First-principles data

LiNb3O8 (lithium triniobate) [Cmcm, orthorhombic], Cl_O center, site 4c at 0 0.92 0.25, in the growth that favours it most
functional: r2SCAN with HSE06 band edges
remark: further charges may be stable
defect formation energy with E_F halfway between the VBM and CBM: -0.63 eV

Sc4Co2PtZn [R-3m]
functional: r²SCAN
principal EFG component V_zz at the Pt site: -2.75 ×10²¹ V/m²
EFG asymmetry parameter η at the Pt site: 0.47

Y2PtSi2 (yttrium platinum silicide) [P4/mbm, tetragonal]
functional: r²SCAN
EFG asymmetry parameter η at the Y site: 0.54
principal EFG component V_zz at the Pt site: -17.0 ×10²¹ V/m²
EFG asymmetry parameter η at the Pt site: 0.00
EFG asymmetry parameter η at the Si site: 0.37

SrPdAuGa2 [P4/nmm]
functional: r²SCAN
principal EFG component V_zz at the Au site: -2.60 ×10²¹ V/m²
EFG asymmetry parameter η at the Au site: 0.00
Au quadrupolar coupling magnitude: 34.4 MHz
position of the highest-frequency peak in the gold NQR spectrum: 17.2 MHz

Cu2FeO4 (copper iron oxide) [I41/amd, tetragonal]
functional: HSE06
largest absolute integrated magnetization in any Fe atomic sphere: 3.95 Bohr magnetons
largest absolute integrated magnetization in any Cu atomic sphere: 0.69 Bohr magnetons
largest absolute integrated magnetization in any O atomic sphere: 0.10 Bohr magnetons

Mg2Al2Te2Se3 [P-3m1, trigonal]
functional: r2SCAN with spin–orbit coupling
intrinsic thermopower at 900 K: -861 uV/K

SrPb2OsO6 (strontium lead osmium oxide) [P21/c, monoclinic]
functional: r²SCAN
principal EFG component V_zz at the Pb site: 7.86 ×10²¹ V/m²

Pt-Cu compound PtCu2 [I41/amd, tetragonal]
functional: r²SCAN
principal EFG component V_zz at the Pt site: 4.49 ×10²¹ V/m²
EFG asymmetry parameter η at the Pt site: 0.35

NiAu2F8 (nickel gold fluoride) [C2, monoclinic]
functional: r2SCAN+U+rVV10
principal EFG component V_zz at the Au site: -28.4 ×10²¹ V/m²
EFG asymmetry parameter η at the Au site: 0.27

CuV6O15 (copper vanadium oxide) [P1, triclinic]
functional: r2SCAN+U
second-order elastic constant C15: 1.4 GPa
second-order elastic constant C16: -3.2 GPa

PdV4S8 (palladium vanadium sulfide) [I-4m2, tetragonal]
functional: r²SCAN
vanadium site moment: 1.36 Bohr magnetons

LaZn2PN4 [I-42m, tetragonal]
functional: r²SCAN
per-axis rms displacement of La atoms from equilibrium at 0 K: 0.033 Å
per-axis rms displacement of Zn atoms from equilibrium at 0 K: 0.040 Å
per-axis rms displacement of P atoms from equilibrium at 0 K: 0.037 Å
per-axis rms displacement of N atoms from equilibrium at 0 K: 0.053 Å

WSe2 [P-6m2], electrons
functional: HSE06 with spin–orbit coupling
peak τ-scaled power factor σS²/τ at 300 K: 17 ×10¹⁰ W/(m K² s)
peak τ-scaled power factor σS²/τ at 600 K: 52 ×10¹⁰ W/(m K² s)
peak τ-scaled power factor σS²/τ at 900 K: 85 ×10¹⁰ W/(m K² s)

Zr2NiIr [P21/m]
functional: r²SCAN
principal EFG component V_zz at the Ir site: 24.6 ×10²¹ V/m²
EFG asymmetry parameter η at the Ir site: 0.27

CdSn0.5Ge0.5As2 [I-42d], random alloy
functional: HSE06
calculated energy band gap: 0.3 eV

Y5AlGe2 [I4/mcm]
functional: r²SCAN
volume per atom: 26 Å³ per atom

Cu3AuS2 [R-3m]
functional: r²SCAN
Au quadrupolar coupling magnitude: 660 MHz
position of the highest-frequency peak in the gold NQR spectrum: 330 MHz

La3Si3Cl2 [C2/m, monoclinic], electrons
functional: HSE06 with spin–orbit coupling
thermoelectric power (TEP) at 300 K with doping of 1e+18 per cubic centimetre: -2 uV/K
thermoelectric power (TEP) at 300 K with doping of 1e+19 per cubic centimetre: -2 uV/K
thermoelectric power (TEP) at 300 K with doping of 1e+20 per cubic centimetre: -2 uV/K

trigonal SrMg2Bi2(10-11)/SiO2(101) (I-42d) interface
functional: r2SCAN+rVV10
ideal work of separation: 0.47 J/m^2
dipole-induced potential shift at the interface: -0.60 eV

Rb6OCl3 [R-3c]
functional: r2SCAN+rVV10
net magnetization: 0.0 Bohr magnetons per atom

ordered W0.5Mo0.5O3 [Amm2, orthorhombic], O_i center
functional: r2SCAN with HSE06 band edges
(+4/+3) transition level above the valence band: 0.30 eV

Ba6GaN [R-3]
functional: r²SCAN
worst-axis ρ_0λ: 311 ×10⁻¹⁶ Ω m²

MnGe (manganese monogermanide) [P63/mmc, hexagonal]
functional: r2SCAN with spin–orbit coupling
Mn orbital moment for magnetization along the c axis: 0.010 Bohr magnetons
μ_orb of Mn (spins ∥ a): 0.016 Bohr magnetons

Co-Ni-Ir compound CoNi2Ir [P2/m, monoclinic]
functional: r2SCAN with spin–orbit coupling
orbital moment μ_L of Co for spins parallel to [1 0 0.97]: 0.083 Bohr magnetons
orbital moment μ_L of Ir for spins parallel to [1 0 0.97]: 0.058 Bohr magnetons
orbital moment μ_L of Co for spins parallel to [−0.95 0 1]: 0.091 Bohr magnetons
orbital moment μ_L of Ir for spins parallel to [−0.95 0 1]: 0.066 Bohr magnetons

PdGeS3 [C2/m, monoclinic], holes
functional: r2SCAN with spin–orbit coupling
remark: The undoped crystal's own electrons and holes change the coefficient by 10 μV/K or more up to 10¹⁸ per cm³ at 900 K, and the second set's often at heavier doping and lower temperature too. Those values hang on the gap, and on giving electrons and holes the same relaxation time. r2SCAN usually makes a gap too narrow. HSE06 gives these bands a gap of 2.22 eV
peak τ-scaled power factor σS²/τ at 300 K: 8.2 ×10¹⁰ W/(m K² s)
peak τ-scaled power factor σS²/τ at 900 K: 31 ×10¹⁰ W/(m K² s)

Ba6Si2Sb [Immm, orthorhombic], 121Sb Mössbauer spectrum
functional: r²SCAN
site-averaged isomer shift δ_IS (rel. to InSb): 0.85 mm/s

Li2Mn(SO4)2 [P21/c], at 300 K
functional: r2SCAN+U
intragranular κ_lat along the a axis (grain size 100 nm): 2.5 W/m-K
grain-interior phonon thermal conductivity parallel to b at 100 nm grain size: 1.9 W/m-K
κ_L along c in a single 100 nm grain: 2.2 W/m-K

diamond cubic elemental silicon [Fd-3m, cubic], In_Si–Sn_Si
functional: HSE06
(0/-1) acceptor level above the valence band: 0.36 eV
(0/-1) acceptor level below the conduction band: 0.78 eV

SrRhTeO6 [P312, trigonal]
functional: r²SCAN
u_rms of O along c at 298 K: 0.094 Å
rms vibrational amplitude of oxygen in a direction perpendicular to c at 298 K: 0.087 Å

CaAuInGa [C2/m]
functional: r²SCAN
principal EFG component V_zz at the Au site: -8.33 ×10²¹ V/m²
EFG asymmetry parameter η at the Au site: 0.94

Ba6Pd2Ge [Fmmm]
functional: r2SCAN+rVV10
Fermi-level density of states: 0.34 per eV per atom
γ_band: 7.29 mJ/(mol K²)

CuMg2AlSe4 (copper magnesium aluminum selenide) [I-42m, tetragonal]
functional: r²SCAN
remark: signs depend on the cell's orientation
second-order nonlinear coefficient d14: 1.10 pm/V